Simulation summary

GGA-PBE predicts that the (110) surface of Ag1 Li1 Te1 (F-43m) (d_slab = 11.5 Å) (remark: doubtful: it includes the strain energy of another functional's geometry) has a specific surface energy of 0.2 J/m2.
PBE+D3(BJ) predicts that a sheet of Nb1 S4 W1 (Cm) (2-layer-thick film) has a cleaving energy of 0.6 J/m2.
r²SCAN predicts that gallium replacing cadmium in Al2 Cd1 Te4 (I41/amd) (1 of 4 replaced) has a lattice parameter a of 8.358 Å, a c of 11.71 Å, an average bond length at the dopant site (4 nearest neighbors) of 2.724 Å and an atomic volume change ΔΩ/Ω0 of -0.836 %.
GGA-PBEsol predicts that boron replacing carbon in C1 N1 Zr2 (R-3m) (14.3% B doping) has a lattice parameter a of 3.272 Å, a c of 16.04 Å, an average bond length at the dopant site (6 nearest neighbors) of 2.337 Å and an atomic volume change ΔΩ/Ω0 of 0.816 %.
GGA-PBEsol gives gallium replacing silicon (site 3 of 6) in C1 Ge5 Si6 (Cm) (1 of 18 replaced) an average DOS within approximately ±0.4 eV of the Fermi level of 0.115 states/eV per atom.
HSE gives the (11-20) surface of Al2CS (R3m) (8.6 Å film) an IP of 5.1 eV.
GGA-PBEsol predicts that the (100) surface of Mo1 Si6 V1 W1 (Fmm2) (d_slab = 6.7 Å) has a work function Φ of 4.3 eV.
HSEsol gives beta-silicon nitride a theoretical Eg (direct) of 5.866 eV. In the lab, Si3N4 (c (cubic), Fd-3m) shows a band gap of 4.8 eV.